Task: estimate the LAK on r²SCAN geometries result for an In atom (with a share of the trapped electrons; neighbours O at 2.14, 2.16, 2.28 and 2.58 Å; nearest metal Zn at 2.55 Å; 3.28 Å from the defect) at interstitial H (charge -1; as a hydroxyl; nearest metals Zn at 2.5 Å, Ga at 2.6 Å, Ga at 2.6 Å, Zn at 2.7 Å and In at 3.0 Å) in a-InGaZnO4 (remark: such values missed their lab check, which had only other elements; a learned potential made the glass; it may ionize in a larger cell; metals trap two of the electrons, and in HSE06 such forms are almost never as stable as charge +1; includes a lasting rearrangement of the glass).
Answer: C_Q (e²qQ/h) of ¹¹⁵In -383 MHz and EFG asymmetry parameter η 0.59